First-principles data

compound & case & theory & remark & atoms-in-molecules (AIM) charge of the reacting O atom at the transition state [e] & atoms-in-molecules (AIM) charge of the reacting H atom at the transition state [e] & atoms-in-molecules (AIM) charge of the reacting Mo atom at the transition state [e] & atoms-in-molecules (AIM) charge of the reacting C atom at the transition state [e] \\
\hline
amorphous SiO$_2$ surface bearing 4.1 OH groups per nm² & reaction O-H* + Mo(MeCp)(CO)2(NO) → O-Mo(CO)2(NO)* + MeCpH (Mo(MeCp)(CO)2(NO) = dicarbonyl(methylcyclopentadienyl)(nitrosyl)molybdenum) at a full inhibitor layer of acetic acid (bound by AcOH + OH* → C2H3O2* + H2O; 3.4 per nm²), 1.45 nm² cell & r²SCAN+rVV10 & one patch of a glass that a learned potential made; the slab has a lower form & -1.47 & 0.46 & 1.71 & -0.22 \\